First-principles data

When BaCa2PbS (P4/mmm) is calculated with MACE-MPA-0 (machine-learned potential), the C44 is 7.90 GPa.

When ScFe6Al6 (Immm) is calculated with GGA-PBE, the magnetic moment is 0.8 μB per atom.

We ran GGA-PBEsol on cubic SrTiO3 (Pm-3m) (at 6 GPa) (remark: doubtful) and found that its lowest zone-center optical phonon frequency (negative if imaginary) is 80.96 cm⁻¹.

We ran GGA-PBE on Ge3Si3N8 (Imm2) (+0.75% biaxial strain in the (100) plane) and found that its harmonic mean of the directional hole effective masses is 0.773 mₑ, its strain energy is 1.944 meV/atom and its ⟨σ∥⟩ (tension positive) is 4.589 GPa.

We ran DFT-LDA on Mg2AsBr (R3m) and found that its V/N is 27 Å³ per atom.

We ran MACE-MPA-0 (machine-learned potential) on Ru2Co3Ni3 (P4mm) and found that its lowest zone-center optical phonon frequency (negative if imaginary) is 120.7 cm⁻¹.

When GaAl2P3 (P-3m1) is calculated with GGA-PBE, the average DOS within approximately ±0.4 eV of the Fermi level is 0.363 states/eV per atom.

We ran GGA-PBE on Li2Pt (P63/mmc) and found that its average DOS within approximately ±0.2 eV of the Fermi level is 0.145 states/eV per atom.